Within PBEsol, MgHf2Pt4Zn (No. 166) is found to have a DOS within ~0.2 eV of E_F of 0.489 states/eV per atom.
Within BEEF-vdW, La2NBi (No. 129) is found to have a DOS within ~0.2 eV of E_F of 0.107 states/eV per atom.